Computed values

ordered NbS₁.₅Se₀.₅ [P3m1] | DFT (LDA) (remark: doubtful: it includes the strain energy of another functional's geometry) | ΔH_f -1.14 eV atom⁻¹
Mg₂Sn₂GeO₈ [C2/m] | DFT-r2SCAN (remark: doubtful) | harmonic average of the effective mass of holes over crystal directions 6.743 m_0